Computed values

formula, space group, system, functional, remark, substitution energy [eV]
SnGe11, C2, "B substituting for Ge (site 4 of 6), 1 in 22", SevenNet-l3i5 (machine-learned potential), -, 1.18
In₃Te₄, R-3m, "antimony substituting for indium (site 1 of 2), 1 out of 12", r2SCAN meta-GGA, doubtful: it includes the strain energy of another functional's geometry, 0.91